Computed values

compound, symmetry, system, theory, remark, calculated band gap E_g [eV], experiment
orthorhombic SiTe2, Ibam, -, PBEsol+D3(BJ), -, 0.0, -
GeSb2SeTe3, -, 2D form, PBE0@PBE, "doubtful: the step to a band edge, which was taken from another method's bands, may not hold here", 1.6, -
HgZnS2, P3m1, +3% biaxial strain in the (11-20) plane, r²SCAN, doubtful: the gap is so narrow that the bands may be crossed or inverted, 0.0, -
BiScSeTe2, -, "sheet, +4.8% uniaxial strain along a shortest lattice vector", r²SCAN, -, 1.0, -
monoclinic ordered YTa0.5Nb0.5O4, C2, [010] axis strained uniaxially by -3%, HSE06@PBE, -, 5.7, -
rhombohedral SrSnO3, R-3, keeping the CdSnO3 lattice, GGA-PBEsol, -, 3.3, "unstrained SrSnO3 (perovskite, Pnma): optical gap 4.06 eV"
Nb2S2SeTe, P3m1, -, WC, -, 0.0, -
TaRhCu2, P4/mmm, -, WC, -, 0.0, -
monoclinic Ti3IrSi4, Pm, [100] axis strained uniaxially by -1.5%, LDA, -, 0.0, -
orthorhombic Pb2SiC, Pmm2, [001] axis strained uniaxially by -3.6%, rev-vdW-DF2, -, 0.0, -
HfRh3, Pm-3m, at 12 GPa, GGA-PBE, -, 0.0, "HfRh3 (Cu3Au type, Pm-3m) at ambient pressure: band gap 0 eV (a metal, no gap)"
Sn3SiO8, P2, +3% uniaxial strain along [100], HSE06@PBE, -, 3.3, -